Computed values

amorphous indium gallium zinc oxide with an atomic ratio of In:Ga:Zn = 2:1:2, 12 O atoms (those within 4 Å of the defect) at an O vacancy (charge 0; the missing O was bonded to 1 In, 1 Ga and 2 Zn; nearest metals Zn at 1.6 Å, Ga at 1.8 Å, Zn at 1.8 Å, In at 2.9 Å and Zn at 3.4 Å) by DFT-r2SCAN (remark: not checked against measurements; a learned potential made the glass) => mean initial-state O 1s binding-energy shift (relative to the same atoms without the defect) -0.08 eV
formation of CHFBr⁺ by gas-phase elimination of atomic I from the rearranged molecular ion CHFBrI⁺ by ωB97M-V//ωB97X-D3(BJ) (remark: not checked against measurements) => dissociation energy at 0 K 0.60 eV
zinc-blende cadmium(II) sulfide in F-43m, Ag substituting for Cd by DD-RSH-CAM (remark: a charge may not be stable; a lower state may be missing; this method missed its lab check on levels) => zero phonon line (electron capture at charge 0) 1.90 eV, relaxation energy (electron capture at charge 0) 0.28 eV, mean phonon energy (electron capture at charge 0) 28 meV, lower bound on the Huang Rhys factor (electron capture at charge 0) 10.1, classical barrier to nonradiative capture (electron capture at charge 0) 2.34 eV, emission peak if radiative (electron capture at charge 0) 1.62 eV
amorphous organosilicate dielectric (SiCOH) averaging 0.67 methyl groups per silicon atom (simulated as Si27C18O45H54), one H2O molecule, at the critical doorway of a single cell, a ring made of 7 Si and 7 O, centred 2.22 Å from the nearest atom in the unperturbed glass structure, closest approach (H–H) of 1.95 Å by transition-state theory on r2SCAN+rVV10 (remark: not checked against measurements; the glass is a bond-switching model; may hold only below about 10^5 Pa; a lower path may be missing; uncertain by an order of magnitude or more; a real film may be far more permeable) => log10 of the permeability in mol/(m s Pa) (that cell's, dilute gas, 25 °C) -16.8
the gas-phase dissociation AlMe2(nPr)⁻ → AlMe2⁻ + nPr by ωB97M-V//ωB97X-D3(BJ) (remark: not checked against measurements; the ion is at best metastable) => dissociation energy at 0 K 2.35 eV
gaseous CHCl3⁻, doublet, in loosely held pieces, anion of: trichloromethane by ωB97X-D3(BJ) => lowest Hirshfeld spin population on one Cl atom 0.00, highest Hirshfeld spin population on one Cl atom 0.15
reaction TaF5(g) + 5/2 [AlH(CH3)2]2(g) → Ta(s) + 1/2 Al(CH3)3(g) + 4 Al(CH3)2F(g) + 1/2 Al(CH3)F2(g) + 5/2 H2(g) by CCSD(T) with measured sublimation enthalpies => reaction enthalpy at 298 K -0.58 eV
pair of neutral C and Ne atoms in vacuum, lowest-energy state found, classical scattering from the repulsive branch, as a function of c.m. collision energy by scalar-relativistic MP2 (remark: not checked against measurements) => momentum-transfer cross section (at 100 eV) 1.35 Å², momentum-transfer cross section (at 300 eV) 0.719 Å², momentum-transfer cross section (at 1000 eV) 0.288 Å², momentum-transfer cross section (at 3000 eV) 0.0954 Å²
cyclo[CH(CH2CH3)CH2CH2CH2CH2CH2] adsorbed on Mo(321) by detailed balance with unit sticking on optB88-vdW//rev-vdW-DF2 (remark: the same calculation in rev-vdW-DF2 missed its lab check on binding energies) => log10 of the desorption rate constant in s⁻¹ (200 °C) 6.5, log10 of the desorption rate constant in s⁻¹ (300 °C) 8.3, log10 of the desorption rate constant in s⁻¹ (400 °C) 9.6
fluorinated bixbyite In2O3(111) at a bridging F coverage of 3.4 nm⁻², surface In atom (bonded to 4 O and 2 F; 1.2 Å below the surface's top heavy atom; one of 3 alike) by r2SCAN on r2SCAN+rVV10 geometries => Bader charge of In (ground state) 1.99 e, Bader charge of In (with the core hole, counting its charge) 2.42 e
an O vacancy near the interface of amorphous Al2O3 on amorphous InGaZnO4, 5.1 Å into the amorphous Al2O3 from interface 1, total charge +1, reaction: H in the O vacancy → the vacancy + H on a nearby anion by r2SCAN + harmonic transition-state theory (remark: one path at one site in one model; only H's modes are counted; no tunnelling; not checked against measurements) => kinetic isotope effect on the forward rate, hydrogen over deuterium (at 125 °C) 1.9, kinetic isotope effect on the forward rate, hydrogen over deuterium (at 400 °C) 1.6, kinetic isotope effect on the reverse rate, hydrogen over deuterium (at 125 °C) 3.8, kinetic isotope effect on the reverse rate, hydrogen over deuterium (at 400 °C) 2.3
amorphous Si40O40N18C10H14 cell representing SiOCN with 11 at.% H, reaction Si-N + H2 → Si-H + H-N of one molecule with one Si-N bond, at one 1.73 Å bond picked for a low transition state, with the attacked Si bonded to 2 O, 1 N and 1 C, and the leaving N to 3 Si at angles of 107° and 135° to the bond, in the product by r2SCAN+rVV10 (remark: the glass is a bond-switching model; the attacked bond doesn't fully break) => distance from the attacked Si to the leaving N 2.05 Å, distance from the attacked Si to the molecule's attacking H 1.51 Å, distance from the molecule's attacking H to the transferred H 2.13 Å, distance from the leaving N to the transferred H 1.02 Å
amorphous InGaZnO4 (cooled at 270 K/ps), O atom (bonded to 1 In, 1 Ga and 1 Zn; 3.46 Å from the defect) at an O vacancy holding one H (charge +1; as H on metal; the missing O was bonded to 2 In and 1 Zn; nearest metals Zn at 1.9 Å, In at 2.1 Å, In at 2.3 Å, Ga at 3.2 Å and Ga at 3.3 Å) by DFT-r2SCAN (remark: such values missed their lab check; a learned potential made the glass) => quadrupole coupling C_Q of ¹⁷O 4.46 MHz, field-gradient asymmetry η 0.04
the reaction SiH3N(C(CH3)(NCH3))(CH3)* → Me-amd* + SiH3* on Sc/Si-terminated ScSi(010) (axes c < a < b), Me-amd: N,N'-dimethylacetamidinate by optB88-vdW//rev-vdW-DF2 (remark: not checked against measurements; the program warned about an electronic state) => reaction energy (each species adsorbed separately) -0.95 eV
parallel-plate capacitor of wurtzite-type Al0.67Sc0.33N(0001) with both Pt(111) plates grounded, 8 cation planes thick, ordered alloy with zigzag chains of the rarer cation, fcc Pt strained to fit the film, single domain, with 1 N added for each outermost cation at its top interface by RPBE on r2SCAN+rVV10 geometries (remark: not checked against measurements; an interface reacted; such voltages were far off in lab checks, mostly with the wrong sign) => built-in voltage (top electron barrier minus bottom, at zero displacement field) 0.04 V
zinc-blende InP in F-43m, Li on In's site, charge -2 by DFT-r2SCAN => distance from Li to P (the 4 nearest P) 2.45 Å, stretching force constant between Li and P (the 4 nearest P) 2.5 eV/Å²